We ran PBEsol on HSE06 geometries on a nearest-neighbor Cd_{Ga}–F_{i} pair in GaN (charge -1, spin 1/2, about C1 symmetry, nucleus: Ga with 4 N at 1.96 to 2.02 Å and 1 F at 1.99 Å, 2.02 Å from the atom with the most spin) and found that its ⁶⁹Ga quadrupolar coupling constant C_Q is 15.0 MHz and its spin density integrated over the atom's Voronoi cell is -0.003 electrons.